Calculated properties

We ran DFT (PBEsol) on K₂PdH₂ (I4/mmm) (remark: doubtful) and found that its average ε∞ is 5.952 and its mean long-wavelength refractive index is 2.440. When GeAlGaO₄ (Cc) is calculated with DFT (r2SCAN), the average ε∞ is 3.290 and the mean long-wavelength refractive index is 1.814. When ordered AlP₀.₄As₀.₄Sb₀.₂ (I-4m2) is calculated with DFT (PBEsol) (remark: doubtful), the average ε∞ is 9.713 and the mean long-wavelength refractive index is 3.116. We ran DFT (PBEsol) on K₃AuSe₂ (R-3c) and found that its average ε∞ is 3.877, its mean long-wavelength refractive index is 1.969 and its optical birefringence (extraordinary minus ordinary) is 0.425. We ran DFT-LDA on SrSnF₆ (P312) and found that its average ε∞ is 2.041, its mean long-wavelength refractive index is 1.429 and its optical birefringence (extraordinary minus ordinary) is 0.023. We ran DFT (PBEsol) on Ag2CdSiS4 (Pmn21) (-1.2% biaxial strain in the (010) plane) (remark: doubtful) and found that its average ε∞ is 6.828 and its mean long-wavelength refractive index is 2.613. We ran DFT (r2SCAN) on ordered BaAl₁.₅In₀.₅O₄ (P3) and found that its average ε∞ is 3.022, its mean long-wavelength refractive index is 1.738 and its optical birefringence (extraordinary minus ordinary) is -0.021. When Y₃CuO₆ (P2/m) is calculated with DFT (r2SCAN), the average ε∞ is 5.155 and the mean long-wavelength refractive index is 2.270. When SrIn₂SnO₆ (R-3) is calculated with r2SCAN+D3(BJ), the average ε∞ is 3.428, the mean long-wavelength refractive index is 1.851 and the optical birefringence (extraordinary minus ordinary) is -0.215. When KCuTe (P-6m2) is calculated with DFT (PBEsol) (remark: doubtful), the average ε∞ is 8.261, the direction-averaged lattice contribution to the thermal conductivity at 300 K is 3.081 W/(m·K), the lattice thermal conductivity perpendicular to the c axis at 300 K is 4.067 W/(m·K), the phonon thermal conductivity along the c-axis at 300 K is 1.109 W/(m·K), the average κL at 300 K (isotopically pure) is 3.123 W/(m·K) and the mean long-wavelength refractive index is 2.874. We ran DFT (r2SCAN) on SrCaYAgSe₄ (P2/m) (+1.6% (001) biaxial strain, out-of-plane dimension fixed) and found that its average ε∞ is 6.012 and its mean long-wavelength refractive index is 2.452. We ran EV93 on NaIn₂Cl₃ (Immm) and found that its average ε∞ is 4.260 and its mean long-wavelength refractive index is 2.064. When MgCdHgS₃ (Cm) is calculated with DFT (PBEsol) (remark: doubtful), the average ε∞ is 6.342, the direction-averaged lattice contribution to the thermal conductivity at 300 K is 2.597 W/(m·K), the average κL at 300 K (isotopically pure) is 2.626 W/(m·K) and the mean long-wavelength refractive index is 2.518. When Ca₂SnTe₃ (Immm) is calculated with DFT (PBEsol) (remark: doubtful), the average ε∞ is 13.11 and the mean long-wavelength refractive index is 3.621. We ran SOGGA11 on Na₃WO₃F₃ (R3) (+2.4% uniaxial strain parallel to [0001]) and found that its average ε∞ is 2.247, its mean long-wavelength refractive index is 1.499 and its optical birefringence (extraordinary minus ordinary) is -0.070. We ran DFT (PBEsol) on K₄ZnSb₂ (R-3m) (biaxially strained by +1% in the (10-10) plane) (remark: doubtful) and found that its average ε∞ is 5.309 and its mean long-wavelength refractive index is 2.304. When NaLuO₂ (P6₃/mmc) is calculated with DFT-LDA, the average ε∞ is 3.740, the mean long-wavelength refractive index is 1.934 and the optical birefringence (extraordinary minus ordinary) is -0.259. When ordered Ba₀.₅Sr₀.₅O₂ (Pmmm) (m/n superlattice, m = 1, n = 1) is calculated with DFT (PBEsol), the average ε∞ is 3.390 and the mean long-wavelength refractive index is 1.841. When Ba₂SrW₂O₉ (R-3m) is calculated with DFT (r2SCAN), the average ε∞ is 4.452, the mean long-wavelength refractive index is 2.110 and the optical birefringence (extraordinary minus ordinary) is -0.127. When Hg₂SiSe₄ (I-4) is calculated with DFT (r2SCAN) (remark: doubtful), the average ε∞ is 8.408 and the mean long-wavelength refractive index is 2.900. When ordered Cd₀.₂₅Mg₀.₇₅S₀.₅Te₀.₅ (Pm) (biaxially strained by +0.75% in the (001) plane) is calculated with DFT (PBEsol) (remark: doubtful), the average ε∞ is 5.601 and the mean long-wavelength refractive index is 2.367. When Ca₄AsSeSCl (I-4m2) (-0.5% uniaxial strain parallel to [100]) is calculated with DFT (PBEsol) (remark: doubtful), the average ε∞ is 6.193 and the mean long-wavelength refractive index is 2.489. When AcSBr (P4/nmm) is calculated with DFT (PBEsol), the average ε∞ is 5.027, the mean long-wavelength refractive index is 2.242 and the optical birefringence (extraordinary minus ordinary) is -0.096. We ran AK13 on Ba7SrO8 (P-6m2) and found that its average ε∞ is 3.859, its mean long-wavelength refractive index is 1.964 and its optical birefringence (extraordinary minus ordinary) is 0.047.